First-principles data

We ran r²SCAN+rVV10//rev-vdW-DF2 on the dissociation of adsorbed Cp into adsorbed cyclo[CCHCHCHCH] and an adsorbed H atom on Ru(101̄1) (remark: not checked against measurements) and found that its reaction energy at infinite separation of the adsorbed species is -0.04 eV.